DFT results

With PBE, we obtain for a neutral O vacancy (next to 1 Ti) in Pb2ZrTiO6 (space group I4mm) (30-atom cell) a mean outward displacement of first-shell atoms from the defect site of 0.150 Å and a maximum displacement of a host atom from its unrelaxed position of 0.150 Å. Calculations on the (100) surface of rutile VO2 (space group P42/mnm) (6.8 Å film) with LDA yield an avg. NN distance r_NN of 1.787 Å and a height difference between the highest and lowest nuclei in the film of 6.444 Å.